formula, symmetry, case, functional, density of states N(E) averaged over approximately E_F ± 0.2 eV [states/eV per atom]
Hf4CN, I41md, "(110) surface, 10.7 Å film", HSE06, 0.468